Compound  Symmetry  Case  Method  Result
CrHfCN  P3m1  neutral hafnium vacancy (next to 3 C and 3 N), 48-atom supercell  DFT-PBEsol  density of states within about 0.4 eV of the Fermi energy 0.528 states/eV per atom; spin polarization around the Fermi energy 54.04 %; total spin moment per cell 24.56 μ_B; max. atomic spin moment m_s 2.074 μ_B
MgScHf  -  (100) film, about 8 Å thick, with Zn for the outermost Mg  DFT (r2SCAN)  vacuum work function 3.5 eV
(110)-oriented IrIn2 surface  Fm-3m  6.7 Å slab  hybrid DFT (HSE06)  computed band-gap energy 0.0 eV
Ca3CrN3  Cmcm  neutral calcium vacancy (site 1 of 2), 28-site supercell, all Δμ = 0 relative to the elemental phases  DFT-PBEsol  defect formation enthalpy ΔH_f 1.7 eV